Computed values

At the r2SCAN+U level, USc2NaO6 in R3 shows an effective hole mass parallel to the ab plane of 44 m_0.
At the r2SCAN meta-GGA level, Na4Ag2BiAs in Amm2 shows a hole effective mass along a of 0.40 m_0, a m$_h$* (∥ b) of 0.53 m_0 and a m$_h$* (∥ c) of 1.5 m_0.
According to r2SCAN meta-GGA, Cs$_2$K$_2$NaReO$_6$ in C2/m has a hole effective mass m$_h$* at 5° to the [10$\bar{1}$] axis of 5.2 m_0, a hole effective mass m$_h$* at 9° to the [101] axis of 11 m_0 and a m$_h$* (∥ b) of 14 m_0.
At the r2SCAN+U level, PdCrSbO$_6$ in P4$_2$nm shows an effective hole mass parallel to the ab plane of 8.6 m_0.
At the r2SCAN+rVV10 level, BaSrMnS$_3$ in Cmcm shows a m$_h$* (∥ c) of 1.5 m_0, a m$_h$* (∥ b) of 4.8 m_0 and a hole effective mass along a of 28 m_0.
At the r2SCAN+rVV10 level, C$_9$H$_7$N$_3$ in P$\bar{1}$ shows a hole band mass in a direction inclined at 4° to [100] of 3.4 m_0, a hole band mass in a direction inclined at 13° to [001] of 10 m_0 and an effective hole mass at 13 degrees from the direction perpendicular to the a–c plane of 17 m_0.
According to r2SCAN meta-GGA, KNaZn2P2 in P-3m1 has an effective hole mass parallel to the ab plane of 0.31 m_0 and a m$_h$* (∥ c) of 7.5 m_0.
According to r2SCAN+rVV10, Sb2TeSe2 in R3m has an effective hole mass parallel to the ab plane of 0.35 m_0 and a m$_h$* (∥ c) of 0.35 m_0.
According to r2SCAN+U+rVV10, Fr$_3$CoO$_3$ in P2$_1$/m has a hole band mass in a direction inclined at 4° to [001] of 6.1 m_0.
At the r2SCAN+rVV10 level, C$_8$H$_{12}$Cl$_4$N$_4$S$_2$Zn in P$\bar{1}$ shows a hole effective mass m$_h$* at 20° to the [1$\bar{1}$0] axis of 1.5 m_0, a hole band mass in a direction inclined at 5° to [001] of 3.6 m_0 and a hole effective mass m$_h$* at 18° to the [110] axis of 6.2 m_0.
At the r2SCAN+rVV10 level, C$_{16}$H$_{12}$BrN in C2 shows a hole effective mass m$_h$* at 3° to the [101] axis of 6.4 m_0, a m$_h$* (∥ b) of 19 m_0 and a hole band mass in a direction inclined at 21° to [001] of 23 m_0.
According to r2SCAN+rVV10, C12H16N2O6S2 in P21/c has a m$_h$* (∥ c) of 5.3 m_0 and a m$_h$* (∥ b) of 5.5 m_0.
According to r2SCAN+U, Sr$_4$ScV$_3$O$_{12}$ in I4/mmm has an effective hole mass parallel to the ab plane of 2.5 m_0 and a m$_h$* (∥ c) of 11 m_0.
At the r2SCAN+rVV10 level, Cd$_3$MnTe$_4$ in Pmm2 shows a m$_h$* (∥ b) of 0.61 m_0, a m$_h$* (∥ c) of 0.80 m_0 and a hole effective mass along a of 1.4 m_0.
According to r2SCAN+rVV10, Na$_2$Ag$_2$TiS$_4$ in I$\bar{4}$2m has an effective hole mass parallel to the ab plane of 0.58 m_0.
According to r2SCAN meta-GGA, Na3Au(S2O3)2·2H2O in P21/c has a hole effective mass along a of 43 m_0.
At the r2SCAN+rVV10 level, Cs$_3$BaPb$_2$Br$_9$ in P$\bar{3}$m1 shows an effective hole mass parallel to the ab plane of 0.75 m_0 and a m$_h$* (∥ c) of 0.62 m_0.
According to r2SCAN meta-GGA, K$_2$SrP$_4$O$_{12}$ in I$\bar{4}$ has an effective hole mass parallel to the ab plane of 32 m_0 and a m$_h$* (∥ c) of 13 m_0.
At the r2SCAN+rVV10 level, Ag$_5$CdCl$_{12}$ in P$\bar{1}$ shows a hole effective mass m$_h$* at 4° to the [1$\bar{1}$0] axis of 7.2 m_0 and a hole effective mass m$_h$* at 12° to the [111] axis of 22 m_0.
At the r2SCAN+rVV10 level, La2NiSiI2 in P3m1 shows an effective hole mass parallel to the ab plane of 0.59 m_0.
At the r2SCAN meta-GGA level, K$_3$Y(PO$_4$)$_2$ in P$\bar{3}$m1 shows an effective hole mass parallel to the ab plane of 8.7 m_0 and a m$_h$* (∥ c) of 5.4 m_0.
At the r2SCAN meta-GGA level, CaTi$_4$O$_9$ in P4/n shows an effective hole mass parallel to the ab plane of 3.2 m_0 and a m$_h$* (∥ c) of 28 m_0.
According to r2SCAN+rVV10, In2LaNaCl6 in R3 has an effective hole mass parallel to the ab plane of 7.5 m_0 and a m$_h$* (∥ c) of 1.9 m_0.
According to r2SCAN meta-GGA, LaRhF7 in P21/c has a m$_h$* (∥ b) of 8.1 m_0 and an effective mass of holes at 14° to the ab-plane normal of 40 m_0.